Formula & Symmetry & System & Method & Result \\
\hline
CrZn4 & I4/m & (110) surface, 12.6 Å film & DFT-HSE06 & density of states within about 0.2 eV of the Fermi level 0.239 states/eV per atom; spin polarisation near the Fermi level -15.94 %; largest spin moment on one atom 3.911 μB \\
GaTaSc & P4/nmm & - & r²SCAN+D3(BJ)-ATM & density of states within about 0.2 eV of the Fermi level 0.402 states/eV per atom \\